Calculated properties

Formula  Space group  System  Theory  Maximum local magnetic moment at a rigid opening of 2.2 Å [μ_B]  Maximum atomic moment m_max in the large-separation limit of rigid cleavage [μ_B]
cobalt (Co)  P6_3/mmc, hexagonal  brittle cleavage along a (0001) sheet of Li solutes occupying Co lattice sites, 4.78 Li per nm² or 1 per 4 primitive cells of the plane, neutral cell, cut between atomic planes 1.98 Å apart  DFT (PBEsol)  1.76  1.75